* BeAg2GeO4 [I-4, tetragonal]: SevenNet-0 (machine-learned potential) average volume per atom 12.2 Å³/atom
* Nb6CN5 [P-6m2]: DFT-PBEsol C<sub>33</sub> 809.9 GPa, C<sub>44</sub> 200.9 GPa, Poisson's ratio (Hill) 0.242, speed of sound (longitudinal, polycrystalline) 8.543 km s⁻¹, v<sub>t</sub> (polycrystal) 4.984 km s⁻¹, elastic-constant Debye temperature T<sub>D</sub> 745.8 K